Computed values

Crystal & Space group & Case & Method & Remark & Result & measured \\
\hline
Ba₄InSbO₈ & Cmmm & evaluated at temperature T = 300 K & r²SCAN & - & lattice thermal conductivity (k_L) 3.5 W/mK; monoisotopic lattice thermal conductivity 3.5 W/mK; κ_L at 100 nm grain size 2.5 W/mK; phononic thermal diffusivity 1.6 mm²/s; volumetric heat capacity at constant volume 2.12 MJ/(m³ K); heat-capacity-weighted anharmonic linewidth (% of frequency) 2.6 & - \\
NiMnSc₂O₆ & P2₁/c & evaluated at temperature T = 300 K & r²SCAN+U & - & lattice thermal conductivity (k_L) 4.9 W/mK; monoisotopic lattice thermal conductivity 4.9 W/mK; κ_L at 100 nm grain size 3.8 W/mK; phononic thermal diffusivity 1.6 mm²/s; volumetric heat capacity at constant volume 3.14 MJ/(m³ K); heat-capacity-weighted anharmonic linewidth (% of frequency) 2.6 & - \\
V₂MoSiO₆ & P1 & evaluated at temperature T = 600 K & r²SCAN+U & - & lattice thermal conductivity along the a axis 5.5 W/mK; lattice thermal conductivity along [010] 5.6 W/mK; κ_lat (c axis) 6.5 W/mK & - \\
Hf₂Ni₂InBi & I-42d & evaluated at temperature T = 600 K & r²SCAN & - & lattice thermal conductivity (k_L) 6.2 W/mK; monoisotopic lattice thermal conductivity 6.2 W/mK; κ_L at 100 nm grain size 4.2 W/mK; phononic thermal diffusivity 2.9 mm²/s; volumetric heat capacity at constant volume 2.12 MJ/(m³ K); heat-capacity-weighted anharmonic linewidth (% of frequency) 1.5 & - \\
RbScS₂ & R-3m & evaluated at temperature T = 600 K & r²SCAN & - & lattice thermal conductivity along the a axis 2.5 W/mK; lattice thermal conductivity along [010] 2.5 W/mK; κ_lat (c axis) 1.8 W/mK & - \\
RbSmP₄O₁₂ & C2/c & evaluated at temperature T = 600 K & r²SCAN & - & lattice thermal conductivity (k_L) 0.99 W/mK; monoisotopic lattice thermal conductivity 0.99 W/mK; κ_L at 100 nm grain size 0.95 W/mK; phononic thermal diffusivity 0.38 mm²/s; volumetric heat capacity at constant volume 2.57 MJ/(m³ K); heat-capacity-weighted anharmonic linewidth (% of frequency) 6.2 & - \\
Ba₄Mn₃HfO₁₂ & R-3m & evaluated at temperature T = 300 K & r²SCAN+U & - & lattice thermal conductivity along the a axis 5.3 W/mK; lattice thermal conductivity along [010] 5.3 W/mK; κ_lat (c axis) 5.4 W/mK & - \\
Ba₆TeSe₃S₂ & C2/m & evaluated at temperature T = 300 K & r²SCAN+rVV10 & - & lattice thermal conductivity (k_L) 3.2 W/mK; monoisotopic lattice thermal conductivity 3.2 W/mK; κ_L at 100 nm grain size 2.1 W/mK; phononic thermal diffusivity 2.8 mm²/s; volumetric heat capacity at constant volume 1.12 MJ/(m³ K); heat-capacity-weighted anharmonic linewidth (% of frequency) 2.0 & - \\
CuAl₅Te₈ & C2 & evaluated at temperature T = 600 K & r²SCAN+rVV10 & - & lattice thermal conductivity along the a axis 2.5 W/mK; lattice thermal conductivity along [010] 2.6 W/mK; κ_lat (c axis) 2.6 W/mK & - \\
ZrSnO₄ & Cmmm & evaluated at temperature T = 300 K & r²SCAN & - & lattice thermal conductivity (k_L) 30 W/mK; monoisotopic lattice thermal conductivity 31 W/mK; κ_L at 100 nm grain size 17 W/mK; phononic thermal diffusivity 12 mm²/s; volumetric heat capacity at constant volume 2.52 MJ/(m³ K); heat-capacity-weighted anharmonic linewidth (% of frequency) 1.3 & - \\
La2SiO5 & P21/c & at 600 K & r²SCAN & - & lattice thermal conductivity (k_L) 1.9 W/mK; monoisotopic lattice thermal conductivity 1.9 W/mK; κ_L at 100 nm grain size 1.6 W/mK; phononic thermal diffusivity 0.72 mm²/s; volumetric heat capacity at constant volume 2.57 MJ/(m³ K); heat-capacity-weighted anharmonic linewidth (% of frequency) 5.4 & - \\
MgHgSe2 & P21/m & at 300 K & r²SCAN+rVV10 & - & lattice thermal conductivity (k_L) 1.6 W/mK; monoisotopic lattice thermal conductivity 1.6 W/mK; κ_L at 100 nm grain size 1.4 W/mK; phononic thermal diffusivity 0.99 mm²/s; volumetric heat capacity at constant volume 1.63 MJ/(m³ K); heat-capacity-weighted anharmonic linewidth (% of frequency) 4.6 & - \\
MgMn₂(PO₄)₂ & P-1 & evaluated at temperature T = 300 K & r²SCAN+U & - & lattice thermal conductivity along the a axis 4.5 W/mK; lattice thermal conductivity along [010] 4.6 W/mK; κ_lat (c axis) 3.7 W/mK & - \\
rock-salt KCl & - & evaluated at temperature T = 300 K & r²SCAN+rVV10 & - & lattice thermal conductivity (k_L) 6.9 W/mK; monoisotopic lattice thermal conductivity 7.0 W/mK; κ_L at 100 nm grain size 5.8 W/mK; phononic thermal diffusivity 5.2 mm²/s; volumetric heat capacity at constant volume 1.32 MJ/(m³ K); heat-capacity-weighted anharmonic linewidth (% of frequency) 2.9 & thermal conductivity 6.7 W/(m K) (sylvite, 298 K) \\
RbSc₅Te₈ & C2/m & evaluated at temperature T = 600 K & r²SCAN+rVV10 & - & lattice thermal conductivity (k_L) 0.60 W/mK; monoisotopic lattice thermal conductivity 0.60 W/mK; κ_L at 100 nm grain size 0.54 W/mK; phononic thermal diffusivity 0.46 mm²/s; volumetric heat capacity at constant volume 1.31 MJ/(m³ K); heat-capacity-weighted anharmonic linewidth (% of frequency) 6.9 & - \\
SrAl2Si2O8 & C2/c & at 300 K & r²SCAN & - & lattice thermal conductivity along the a axis 1.8 W/mK; lattice thermal conductivity along [010] 1.4 W/mK; κ_lat (c axis) 1.6 W/mK & - \\
ScGeTaO₆ & P4₂nm & evaluated at temperature T = 300 K & r²SCAN & - & lattice thermal conductivity (k_L) 11 W/mK; monoisotopic lattice thermal conductivity 11 W/mK; κ_L at 100 nm grain size 6.4 W/mK; phononic thermal diffusivity 3.8 mm²/s; volumetric heat capacity at constant volume 2.77 MJ/(m³ K); heat-capacity-weighted anharmonic linewidth (% of frequency) 1.8 & - \\
LaMn₂SiN & Cmcm & evaluated at temperature T = 600 K & r²SCAN & - & lattice thermal conductivity (k_L) 4.9 W/mK; monoisotopic lattice thermal conductivity 5.0 W/mK; κ_L at 100 nm grain size 3.4 W/mK; phononic thermal diffusivity 2.0 mm²/s; volumetric heat capacity at constant volume 2.49 MJ/(m³ K); heat-capacity-weighted anharmonic linewidth (% of frequency) 2.0 & - \\
Ba₃Mg₂Cu₂P₄ & P-3m1 & evaluated at temperature T = 600 K & r²SCAN & - & lattice thermal conductivity along the a axis 1.4 W/mK; lattice thermal conductivity along [010] 1.4 W/mK; κ_lat (c axis) 1.1 W/mK & - \\
Ca₂Si₉B₃₆C & Cm & evaluated at temperature T = 300 K & r²SCAN & metallic, and in good metals electrons carry most of the heat; the lattice part leaves out scattering by electrons, so may be too high & lattice thermal conductivity along the a axis 34 W/mK; lattice thermal conductivity along [010] 27 W/mK; κ_lat (c axis) 34 W/mK & - \\
Ca3BCNCl2 & Pnma & at 600 K & r²SCAN & - & lattice thermal conductivity along the a axis 1.0 W/mK; lattice thermal conductivity along [010] 2.8 W/mK; κ_lat (c axis) 1.4 W/mK & - \\
La₄SiO₈ & Pnma & evaluated at temperature T = 300 K & r²SCAN & - & lattice thermal conductivity along the a axis 1.5 W/mK; lattice thermal conductivity along [010] 2.4 W/mK; κ_lat (c axis) 2.7 W/mK & - \\
Nd₂O₂(CN₂) & P-3m1 & evaluated at temperature T = 300 K & r²SCAN & - & lattice thermal conductivity (k_L) 9.1 W/mK; monoisotopic lattice thermal conductivity 9.3 W/mK; κ_L at 100 nm grain size 6.4 W/mK; phononic thermal diffusivity 4.7 mm²/s; volumetric heat capacity at constant volume 1.96 MJ/(m³ K); heat-capacity-weighted anharmonic linewidth (% of frequency) 2.6 & - \\
BaB4S7 & Pmn21 & at 600 K & r²SCAN & - & lattice thermal conductivity along the a axis 2.3 W/mK; lattice thermal conductivity along [010] 3.3 W/mK; κ_lat (c axis) 3.5 W/mK & - \\